Computed values

orthorhombic ScSCl (Pmmn, No. 59), two-dimensional crystal, 2-layer-thick film | HSE06+D3 (remark: doubtful) | electron band mass 1.12 m_e
tetragonal LiCu3Cl4 (I-42m, No. 121) | WC | electron band mass 0.30 m_e